Computed values

transition-state theory on rev-vdW-DF2//r2SCAN+rVV10 gives tetrakis(tert-butoxo)hafnium adsorbed on chlorinated monoclinic HfO2(-111), with 2.3 terminal Cl and 6.9 bridging Cl per nm² (1.31 nm² cell) (remark: not checked against measurements; includes the strain of a crowded layer) a Arrhenius activation energy of molecular desorption (250 °C) of 0.77 eV, a log10 of the rate constant of molecular desorption in s⁻¹ (150 °C) of 10.0, a log10 of the rate constant of molecular desorption in s⁻¹ (250 °C) of 11.8 and a log10 of the rate constant of molecular desorption in s⁻¹ (350 °C) of 12.9.

transition-state theory on rev-vdW-DF2//r2SCAN+rVV10 gives MoO2Cl2 adsorbed on a full inhibitor layer of benzaldehyde (bound by benzaldehyde → benzaldehyde*; 2.2 per nm²), less one molecule per cell, on TiN(100) (clean surface) (simulation cell cross-section 1.78 nm²) (remark: not checked against measurements; with estimated vibrations) a Arrhenius activation energy of molecular desorption (400 °C) of 3.98 eV, a log10 of the rate constant of molecular desorption in s⁻¹ (250 °C) of -19.2, a log10 of the rate constant of molecular desorption in s⁻¹ (400 °C) of -10.7 and a log10 of the rate constant of molecular desorption in s⁻¹ (550 °C) of -5.3.

transition-state theory on r2SCAN+rVV10 gives bis(acetylacetonato)dicarbonylruthenium adsorbed on a full inhibitor layer of bis(dimethylamino)dimethylsilane (bound by SiMe2(NMe2)2 → SiC6H17N2* + ½ H2; 1.9 per nm²) on clean ruthenium (0001) surface (simulation cell cross-section 1.57 nm²) (remark: not checked against measurements; with estimated vibrations) a Arrhenius activation energy of molecular desorption (250 °C) of 0.66 eV, a log10 of the prefactor of molecular desorption in s⁻¹ (250 °C) of 18.7, a log10 of the rate constant of molecular desorption in s⁻¹ (150 °C) of 10.8 and a log10 of the rate constant of molecular desorption in s⁻¹ (250 °C) of 12.3.

transition-state theory on optB88-vdW//r2SCAN+rVV10 predicts that H2 adsorbed on a full inhibitor layer of acetylacetone (enol) (bound by Hacac → C5H7O2* + ½ H2; 2.4 per nm²) on clean platinum (111) surface (simulation cell cross-section 1.67 nm²) (remark: r2SCAN+rVV10 missed its lab check on layers' densities and losses) has a Arrhenius activation energy of molecular desorption (250 °C) of 0.01 eV, a log10 of the rate constant of molecular desorption in s⁻¹ (150 °C) of 11.9, a log10 of the rate constant of molecular desorption in s⁻¹ (250 °C) of 12.0, a log10 of the rate constant of molecular desorption in s⁻¹ (350 °C) of 12.0 and a log10 of the rate constant of molecular desorption in s⁻¹ (450 °C) of 11.9.

transition-state theory on r2SCAN+rVV10 gives tetrakis(dimethylamido)hafnium adsorbed on a full inhibitor layer of 3-hexyne (bound by hexyne + H* → C6H11*; 2.8 per nm²), less one molecule per cell, on w-CoO(0001) with a bridging OH density of 5.7 × 10¹⁴ cm⁻² (Co native oxide model) (simulation cell cross-section 1.40 nm²) (remark: not checked against measurements; it binds more strongly between the inhibitors; rates may be too high at low temperature; with estimated vibrations) a Arrhenius activation energy of molecular desorption (250 °C) of 0.83 eV, a log10 of the prefactor of molecular desorption in s⁻¹ (250 °C) of 19.1, a log10 of the rate constant of molecular desorption in s⁻¹ (150 °C) of 9.1, a log10 of the rate constant of molecular desorption in s⁻¹ (250 °C) of 11.1 and a log10 of the rate constant of molecular desorption in s⁻¹ (350 °C) of 12.3.

transition-state theory on r2SCAN+rVV10 predicts that tris(cyclopentadienyl)lanthanum adsorbed on a full inhibitor layer of (dimethylamino)trimethylsilane (bound by SiMe3(NMe2) → SiC5H14N* + ½ H2; 2.0 per nm²), less one molecule per cell, on bare W(110) (1.48 nm² cell) (remark: not checked against measurements; with estimated vibrations) has a Arrhenius activation energy of molecular desorption (250 °C) of 2.73 eV, a log10 of the prefactor of molecular desorption in s⁻¹ (250 °C) of 19.6, a log10 of the rate constant of molecular desorption in s⁻¹ (150 °C) of -12.9, a log10 of the rate constant of molecular desorption in s⁻¹ (250 °C) of -6.7 and a log10 of the rate constant of molecular desorption in s⁻¹ (350 °C) of -2.5.

transition-state theory on r2SCAN+rVV10 gives (cyclopentadienyl)indium adsorbed on a full inhibitor layer of (dimethylamino)trimethylsilane (bound by SiMe3(NMe2) + H* → SiC3H9* + C2H7N; 2.7 per nm²) on amorphous Al2O3 surface with an OH density of 7.2 nm⁻² (simulation cell cross-section 1.11 nm²) (remark: not checked against measurements; one patch of a glass that a learned potential made; the slab has a lower form; with estimated vibrations) a Arrhenius activation energy of molecular desorption (250 °C) of 0.48 eV, a log10 of the prefactor of molecular desorption in s⁻¹ (250 °C) of 16.1, a log10 of the rate constant of molecular desorption in s⁻¹ (150 °C) of 10.4, a log10 of the rate constant of molecular desorption in s⁻¹ (250 °C) of 11.5 and a log10 of the rate constant of molecular desorption in s⁻¹ (350 °C) of 12.2.

transition-state theory on rev-vdW-DF2//r2SCAN+rVV10 gives bis(ethylcyclopentadienyl)ruthenium adsorbed on θ-TaN(0001), with a full layer of NH in the places of the next N (0.89 nm² cell) (remark: not checked against measurements; a structure isn't fully relaxed; crowded by its periodic images; its electronic state is in doubt) a Arrhenius activation energy of molecular desorption (250 °C) of 0.78 eV, a log10 of the rate constant of molecular desorption in s⁻¹ (150 °C) of 8.2, a log10 of the rate constant of molecular desorption in s⁻¹ (250 °C) of 10.0, a log10 of the rate constant of molecular desorption in s⁻¹ (350 °C) of 11.2 and a log10 of the rate constant of molecular desorption in s⁻¹ (450 °C) of 12.1.

transition-state theory on optB88-vdW//r2SCAN+rVV10 predicts that bis(ethylcyclopentadienyl)ruthenium adsorbed on a full inhibitor layer of thiophene (bound by thiophene → C4H3S* + ½ H2; 4.7 per nm²), less one molecule per cell, on clean copper (111) surface (simulation cell cross-section 1.48 nm²) (remark: not checked against measurements; with estimated vibrations) has a Arrhenius activation energy of molecular desorption (250 °C) of 1.00 eV, a log10 of the rate constant of molecular desorption in s⁻¹ (150 °C) of 6.3, a log10 of the rate constant of molecular desorption in s⁻¹ (250 °C) of 8.6 and a log10 of the rate constant of molecular desorption in s⁻¹ (350 °C) of 10.1.

transition-state theory on ωB97M-V//r2SCAN+rVV10 gives bis(acetylacetonato)dicarbonylruthenium adsorbed on amorphous Si3N4 with 4.3 NH2 and 4.3 NH per nm² (2.33 nm² cell) (remark: not checked against measurements; one patch of a glass that a learned potential made; the slab has a lower form) a Arrhenius activation energy of molecular desorption (250 °C) of 1.08 eV, a log10 of the rate constant of molecular desorption in s⁻¹ (150 °C) of 6.7, a log10 of the rate constant of molecular desorption in s⁻¹ (250 °C) of 9.2, a log10 of the rate constant of molecular desorption in s⁻¹ (350 °C) of 10.8 and a log10 of the rate constant of molecular desorption in s⁻¹ (450 °C) of 12.0.

transition-state theory on optB88-vdW//r2SCAN+rVV10 predicts that bis(ethylbenzene)molybdenum adsorbed on 4H-SiC(0001), with one OH on each top Si atom (0.98 nm² cell) (remark: not checked against measurements; an electron probably moves on adsorption; on the hexagonally stacked one of this polytype's two terraces) has a Arrhenius activation energy of molecular desorption (250 °C) of 1.04 eV, a log10 of the rate constant of molecular desorption in s⁻¹ (150 °C) of 5.7, a log10 of the rate constant of molecular desorption in s⁻¹ (250 °C) of 8.1, a log10 of the rate constant of molecular desorption in s⁻¹ (350 °C) of 9.7 and a log10 of the rate constant of molecular desorption in s⁻¹ (450 °C) of 10.8.

transition-state theory on HSE06-D3(BJ)//r2SCAN+rVV10 predicts that bis(ethylcyclopentadienyl)ruthenium adsorbed on a full inhibitor layer of (dimethylamino)trimethylsilane (bound by SiMe3(NMe2) + H* → SiC3H9* + C2H7N; 2.7 per nm²), less one molecule per cell, on native oxide of molybdenum, modeled as amorphous MoO3 with 4.1 OH per nm² (simulation cell cross-section 1.46 nm²) (remark: not checked against measurements; one patch of a glass that a learned potential made; with estimated vibrations) has a Arrhenius activation energy of molecular desorption (250 °C) of 0.98 eV, a log10 of the rate constant of molecular desorption in s⁻¹ (150 °C) of 6.6, a log10 of the rate constant of molecular desorption in s⁻¹ (250 °C) of 8.8 and a log10 of the rate constant of molecular desorption in s⁻¹ (350 °C) of 10.3.

transition-state theory on optB88-vdW//r2SCAN+rVV10 predicts that (1,3-cyclohexadiene)(p-cymene)ruthenium adsorbed on clean molybdenum (110) surface (simulation cell cross-section 1.12 nm²) (remark: not checked against measurements; crowded by its periodic images; the adsorbed molecule has a nearly broken bond) has a Arrhenius activation energy of molecular desorption (250 °C) of 4.94 eV, a log10 of the rate constant of molecular desorption in s⁻¹ (150 °C) of -38.5, a log10 of the rate constant of molecular desorption in s⁻¹ (250 °C) of -27.3, a log10 of the rate constant of molecular desorption in s⁻¹ (350 °C) of -19.7 and a log10 of the rate constant of molecular desorption in s⁻¹ (450 °C) of -14.2.

transition-state theory on HSE06-D3(BJ)//r2SCAN+rVV10 gives HfCl4 adsorbed on a full inhibitor layer of butanethiol (bound by BuSH + OH* → C4H9S* + H2O; 5.5 per nm²), less one molecule per cell, on wurtzite ZnO(0001) surface hydroxylated with 5.6 OH/nm² at bridging sites (simulation cell cross-section 1.44 nm²) (remark: not checked against measurements; the polar slab has an unscreened field; with estimated vibrations) a Arrhenius activation energy of molecular desorption (250 °C) of 0.96 eV, a log10 of the rate constant of molecular desorption in s⁻¹ (150 °C) of 6.5, a log10 of the rate constant of molecular desorption in s⁻¹ (250 °C) of 8.7 and a log10 of the rate constant of molecular desorption in s⁻¹ (350 °C) of 10.2.

transition-state theory on r2SCAN+rVV10 gives tetrakis(dimethylamido)hafnium adsorbed on a full inhibitor layer of aniline (bound by aniline → C6H6N* + H*; 2.7 per nm²) on bare NiSi(010), in the setting Pnma, whose b is the shortest axis (1.13 nm² cell) (remark: not checked against measurements; the slab has a lower form; with estimated vibrations) a Arrhenius activation energy of molecular desorption (250 °C) of 0.95 eV, a log10 of the prefactor of molecular desorption in s⁻¹ (250 °C) of 19.1, a log10 of the rate constant of molecular desorption in s⁻¹ (150 °C) of 7.8, a log10 of the rate constant of molecular desorption in s⁻¹ (250 °C) of 10.0 and a log10 of the rate constant of molecular desorption in s⁻¹ (350 °C) of 11.4.

transition-state theory on rev-vdW-DF2//r2SCAN+rVV10 gives H2 adsorbed on a full inhibitor layer of acetic acid (bound by AcOH → C2H3O2* + H*; 3.2 per nm²) on pristine C54-TiSi2(001) (simulation cell cross-section 1.57 nm²) (remark: r2SCAN+rVV10 missed its lab check on layers' densities and losses; the slab has a lower form) a Arrhenius activation energy of molecular desorption (250 °C) of 0.01 eV, a log10 of the rate constant of molecular desorption in s⁻¹ (150 °C) of 12.8, a log10 of the rate constant of molecular desorption in s⁻¹ (250 °C) of 12.9, a log10 of the rate constant of molecular desorption in s⁻¹ (350 °C) of 12.9 and a log10 of the rate constant of molecular desorption in s⁻¹ (450 °C) of 12.8.

transition-state theory on optB88-vdW//r2SCAN+rVV10 gives tetrakis(ethylmethylamido)hafnium adsorbed on Si0.5Ge0.5(100)-2×1 surface with one hydrogen atom bonded to each end of every dimer (simulation cell cross-section 1.22 nm²) (remark: not checked against measurements; crowded by its periodic images; one random arrangement of the alloy) a Arrhenius activation energy of molecular desorption (250 °C) of 1.01 eV, a log10 of the rate constant of molecular desorption in s⁻¹ (150 °C) of 7.4, a log10 of the rate constant of molecular desorption in s⁻¹ (250 °C) of 9.7, a log10 of the rate constant of molecular desorption in s⁻¹ (350 °C) of 11.3 and a log10 of the rate constant of molecular desorption in s⁻¹ (450 °C) of 12.4.

transition-state theory on optB88-vdW//r2SCAN+rVV10 gives HfCl4 adsorbed on a full inhibitor layer of aniline (bound by aniline → C6H6N* + ½ H2; 3.4 per nm²), less one molecule per cell, on pristine W-terminated WC(0001) surface (simulation cell cross-section 0.88 nm²) (remark: not checked against measurements; the layer has a lower form; with estimated vibrations) a Arrhenius activation energy of molecular desorption (250 °C) of 1.61 eV, a log10 of the rate constant of molecular desorption in s⁻¹ (150 °C) of -1.6, a log10 of the rate constant of molecular desorption in s⁻¹ (250 °C) of 2.0 and a log10 of the rate constant of molecular desorption in s⁻¹ (350 °C) of 4.5.

transition-state theory on r2SCAN+rVV10 predicts that tetrakis(dimethylamido)hafnium adsorbed on a full inhibitor layer of butanethiol (bound by BuSH → C4H9S* + ½ H2; 6.5 per nm²), less one molecule per cell, on bare NiAl(110) (0.92 nm² cell) (remark: not checked against measurements; the reference layer relaxed to a lower form; with estimated vibrations) has a Arrhenius activation energy of molecular desorption (250 °C) of 0.74 eV, a log10 of the prefactor of molecular desorption in s⁻¹ (250 °C) of 19.1, a log10 of the rate constant of molecular desorption in s⁻¹ (150 °C) of 10.3 and a log10 of the rate constant of molecular desorption in s⁻¹ (250 °C) of 12.0.

transition-state theory on r2SCAN+rVV10 gives HfCl4 adsorbed on a full inhibitor layer of butanethiol (bound by BuSH + OH* → C4H9S* + H2O; 3.8 per nm²), less one molecule per cell, on disordered RuO2 layer on Ru(0001), with 3.8 OH per nm² (a model of ruthenium's native oxide) (1.57 nm² cell) (remark: not checked against measurements; its electronic state is in doubt; one patch of a glass that a learned potential made; the reference layer relaxed to a lower form; with estimated vibrations) a Arrhenius activation energy of molecular desorption (250 °C) of 1.67 eV, a log10 of the prefactor of molecular desorption in s⁻¹ (250 °C) of 18.7, a log10 of the rate constant of molecular desorption in s⁻¹ (150 °C) of -1.1, a log10 of the rate constant of molecular desorption in s⁻¹ (250 °C) of 2.7 and a log10 of the rate constant of molecular desorption in s⁻¹ (350 °C) of 5.2.

transition-state theory on optB88-vdW//r2SCAN+rVV10 gives H2O adsorbed on a full inhibitor layer of ethanol (bound by EtOH + OH* → C2H5O* + H2O; 4.7 per nm²) on amorphous Ta2O5 with 4.7 OH per nm² (1.27 nm² cell) (remark: r2SCAN+rVV10 missed its lab check on layers' densities and losses; one patch of a glass that a learned potential made; the slab has a lower form) a Arrhenius activation energy of molecular desorption (250 °C) of 0.56 eV, a log10 of the rate constant of molecular desorption in s⁻¹ (150 °C) of 9.7, a log10 of the rate constant of molecular desorption in s⁻¹ (250 °C) of 11.0, a log10 of the rate constant of molecular desorption in s⁻¹ (350 °C) of 11.9 and a log10 of the rate constant of molecular desorption in s⁻¹ (450 °C) of 12.5.

transition-state theory on optB88-vdW//r2SCAN+rVV10 predicts that bis(N,N'-diisopropylacetamidinato)cobalt adsorbed on model SiOCH: methylated a-SiO2, 2.8 Si-CH3 nm⁻², 1.4 OH nm⁻² (simulation cell cross-section 1.45 nm²) (remark: not checked against measurements; one patch of a glass that a learned potential made; the slab may have a lower form) has a Arrhenius activation energy of molecular desorption (250 °C) of 1.35 eV, a log10 of the rate constant of molecular desorption in s⁻¹ (150 °C) of 4.1, a log10 of the rate constant of molecular desorption in s⁻¹ (250 °C) of 7.2, a log10 of the rate constant of molecular desorption in s⁻¹ (350 °C) of 9.2 and a log10 of the rate constant of molecular desorption in s⁻¹ (450 °C) of 10.7.

transition-state theory on r2SCAN+rVV10 gives MoCl5 adsorbed on a full inhibitor layer of butanethiol (bound by BuSH + NH2* → C4H9S* + NH3; 3.4 per nm²), less one molecule per cell, on Si(100)-(2×1), with one NH2 and one H on each dimer, and every NH2 on the same side of the row (1.18 nm² cell) (remark: not checked against measurements; with estimated vibrations) a Arrhenius activation energy of molecular desorption (400 °C) of 1.05 eV, a log10 of the prefactor of molecular desorption in s⁻¹ (400 °C) of 17.7, a log10 of the rate constant of molecular desorption in s⁻¹ (250 °C) of 7.6, a log10 of the rate constant of molecular desorption in s⁻¹ (400 °C) of 9.9 and a log10 of the rate constant of molecular desorption in s⁻¹ (550 °C) of 11.3.